Calculated properties

* chalcopyrite CdSiAs2 (I-42d), +1% uniaxial strain along [001]: PBEsol hole mass (harmonic mean over directions) 0.105 m_e, energy relative to the unstrained cell 0.349 meV/atom, uniaxial stress, positive in tension 0.504 GPa
* AcCd<sub>2</sub>BiO<sub>6</sub> (R3, no. 146), -3.6% equibiaxial strain in (0001): r²SCAN (remark: doubtful) hole mass (harmonic mean over directions) 3.275 m_e
* CBr<sub>4</sub> (I-42m, no. 121): TASK (remark: doubtful) hole mass (harmonic mean over directions) 2.805 m_e
* C<sub>18</sub>H<sub>15</sub>NO<sub>2</sub> (P2<sub>1</sub>, no. 4): LDA hole mass (harmonic mean over directions) 5.130 m_e
* MgAg<sub>2</sub>ZrSe<sub>4</sub> (I-4, no. 82), +1.2% equibiaxial strain in (001): LDA hole mass (harmonic mean over directions) 1.028 m_e
* Ga<sub>6</sub>Al<sub>2</sub>Se<sub>5</sub>S<sub>3</sub> (P3m1, no. 156), +3% equibiaxial strain in (0001): rev-vdW-DF2 hole mass (harmonic mean over directions) 0.268 m_e, energy relative to the unstrained cell 14.02 meV/atom, mean in-plane stress, positive in tension 3.103 GPa
* SrGe<sub>3</sub>Te<sub>4</sub> (Pm, no. 6): r²SCAN hole mass (harmonic mean over directions) 0.239 m_e, median energy of the optical transitions 2.526 eV
* CsPO<sub>2</sub> (P3<sub>1</sub>21, no. 152): r²SCAN hole mass (harmonic mean over directions) 1.364 m_e, shear modulus (Hill average) 9.08 GPa, Young's modulus (Hill average) 22.73 GPa, elastic constant C11 28.32 GPa, elastic constant C12 9.42 GPa
* CaNiF<sub>5</sub> (Immm, no. 71): r²SCAN (remark: doubtful) hole mass (harmonic mean over directions) 1.290 m_e
* Mg2HgZnS4 (Cm), on the lattice of Cd2HgZnS4: r²SCAN (remark: doubtful) hole mass (harmonic mean over directions) 0.436 m_e
* MgMnSe<sub>2</sub> (P-4m2, no. 115), -1% equibiaxial strain in (001): AM05 hole mass (harmonic mean over directions) 0.407 m_e, largest spin moment on one atom 4.452 μB
* MgPb<sub>3</sub>S<sub>3</sub>Se (R3m, no. 160): TASK hole mass (harmonic mean over directions) 0.232 m_e, median energy of the optical transitions 4.449 eV